When CsRbLi2Cd2Te4 (C222) is calculated with DFT (r2SCAN), the volume is 34 Å³ per atom.
We ran hybrid DFT (HSE06) on a Si atom occupying a Pt lattice site in L12 Fe3Pt (Pm-3m) (site fraction 1/8) (remark: doubtful: it includes the strain energy of another functional's geometry) and found that its substitution energy is 1.3 eV.